First-principles data

DFT (PBEsol) gives the (100) face of MnRh$_5$Cu$_2$ (I4/mmm, No. 139) (thickness t = 3.8 Å) a computed bandgap energy of 0.00 eV.

HISS gives the (001) face of Fe$_2$Pd$_5$ (C2/c, No. 15) (thickness t = 7.0 Å) a computed bandgap energy of 0.00 eV.

PBEsol+DMFT predicts that Mg$_2$Ga$_2$AlVS$_6$Se$_2$ (Cm, No. 8) has a computed bandgap energy of 0.97 eV.

DFT (PBEsol) predicts that the (10-10) surface of PtNi2Al3 (P-3m1) (10.8 Å film) has a computed bandgap energy of 0.00 eV.